Calculated properties

B2 IrLu [Pm-3m], +1% isotropic strain within the (001) plane by DFT-r2SCAN (remark: doubtful) => DOS near E_F (about ±0.2 eV) 0.231 states/eV per atom, mean carrier speed at the Fermi energy 2.573 10⁵ m/s
CdPbSe₂ [P-4m2] by DFT-PBEsol => formation energy from the elements -0.38 eV atom⁻¹
CdHgSTe [P3m1], +0.5% uniaxial strain along [0001] by PBEsol+D3 => lowest q = 0 optical phonon frequency ν_opt (minus sign if imaginary) 14.79 cm^-1
N₃PSi [Amm2] by DFT (LDA) => harmonic average of the effective mass of holes over crystal directions 0.711 m_e
AlGa₂Sb₃ [Imm2] by vdW-DF-C09 => lowest q = 0 optical phonon frequency ν_opt (minus sign if imaginary) 52.20 cm^-1
As₂Ge₂Te₅ [P-3m1], -1% isotropic strain within the (0001) plane by HSE06@PBE => calculated lowest direct bandgap 0.647 eV
Mn2PAs [Pmn21], +3% biaxial strain in the (001) plane, other dimensions held by DFT-PBE => total magnetic moment per atom 0.85 Bohr magnetons per atom
AsCu₄Sn [P4mm] by DFT-PBEsol => volume 14.7 Å^3/atom
Zr2CSi [Pmc21] by DFT-r2SCAN => formation energy from the elements -0.52 eV atom⁻¹
ordered Ge₀.₃₇₅Si₀.₆₂₅ [Cmm2], at p = 2 GPa by DFT-HSE06 => calculated energy band gap 0.94 eV
O₆Si₂Sn [C222] by PBE0@PBE => calculated lowest direct bandgap 5.755 eV
SbInSeTe2, sheet, on the lattice of SbBiSeTe2 by HSEsol => calculated energy band gap 1.05 eV
Fe₂Si₂Y [I4/mmm], +2% isotropic strain within the (001) plane by WC => DOS near E_F (about ±0.2 eV) 0.801 states/eV per atom
C₃NbTa₂V [R3m], at p = 15 GPa by MACE-MPA-0 (machine-learned potential) => volume 11.2 Å^3/atom
TaZr [Cmmm] by PET-OMAD-S (machine-learned potential) (remark: without LO-TO splitting) => ω_max(Γ) 132 cm^-1
B1 zirconium monocarbide by DFT-PBE (remark: without LO-TO splitting) => ω_max(Γ) 417 cm^-1; vs experiment: zone-centre TO phonon = 13 THz, or 434 cm⁻¹ (zone-centre optical mode, TO and LO not distinguished)